B3LYP-D4/C-PCM with no outer waters predicts that aqueous [Co(C2H7NO)2(H2O)2]²⁺ (octahedral, quartet, ligand bound by 2 alcohol OH and 2 amine N, protonated at coordinated alcohol O ×2; ligand, in any protonation state: ethanolamine) has a bond length from Co to the ligand's amine N of 2.125 Å, a bond length from Co to the ligand's alcohol OH of 2.182 Å, a shortest bond length from Co to water of 2.123 Å and a longest bond length from Co to water of 2.157 Å. r²SCAN on r²SCAN+rVV10 geometries gives a surface Si atom (bonded to 3 O, and to O of the adsorbate; 1.5 Å below the adsorbate-free surface's top heavy atom) beside reacted hexafluoroacetylacetone (enol) (split into C5HF6O2 (on Si) and H (on O)) on amorphous SiO$_{2}$ after drying, with 1.4 free OH/nm² and exposed, strained Si centers (coverage 0.69 per nm²) (remark: one small patch, and a learned potential made the glass; the surface is metastable, as it has a lower form; other products may be lower) a Bader charge of Si (ground state) of 3.24 e and a Bader charge of Si (with the core hole, counting its charge) of 3.50 e.